Computed values

hybrid DFT (HSE06) gives the strontium zinc oxide Sr2Zn3O5 in Immm an electron complexity factor (HSE06) of 1, an effective mass m* of electrons along the axis of smallest mass from the HSE06 hybrid functional of 0.33 mₑ, a largest principal electron effective mass (HSE06) of 0.38 mₑ, a smallest HSE06-calculated vertical energy difference between the electron band and the next band near the CB edge of 2.56 eV, an assured electron Fermi-surface complexity factor Nv*K* at the HSE06 level of 1 and an assured m*_DOS,e (HSE06) of 0.34 mₑ.
hybrid DFT (HSE06) predicts that α-Bi2Ti4O11 has an electron complexity factor (HSE06) of 1.5, an effective mass m* of electrons along the axis of smallest mass from the HSE06 hybrid functional of 0.88 mₑ, a largest principal electron effective mass (HSE06) of 7.35 mₑ, a smallest HSE06-calculated vertical energy difference between the electron band and the next band near the CB edge of 0.00 eV, an assured electron Fermi-surface complexity factor Nv*K* at the HSE06 level of 0.6 and an assured m*_DOS,e (HSE06) of 1.39 mₑ.
hybrid DFT (HSE06) predicts that the calcium chromium nitride Ca3CrN4 in Pmn2_1 has an electron complexity factor (HSE06) of 2.6, an effective mass m* of electrons along the axis of smallest mass from the HSE06 hybrid functional of 1.73 mₑ, a largest principal electron effective mass (HSE06) of 8.74 mₑ, a smallest HSE06-calculated vertical energy difference between the electron band and the next band near the CB edge of 0.02 eV, an assured electron Fermi-surface complexity factor Nv*K* at the HSE06 level of 2.6 and an assured m*_DOS,e (HSE06) of 4.04 mₑ.
hybrid DFT (HSE06) predicts that Bi3NbO7 in C2221 has an electron complexity factor (HSE06) of 0.9, an effective mass m* of electrons along the axis of smallest mass from the HSE06 hybrid functional of 0.77 mₑ, a largest principal electron effective mass (HSE06) of 0.87 mₑ, a smallest HSE06-calculated vertical energy difference between the electron band and the next band near the CB edge of 0.17 eV, an assured electron Fermi-surface complexity factor Nv*K* at the HSE06 level of 0.8 and an assured m*_DOS,e (HSE06) of 0.66 mₑ.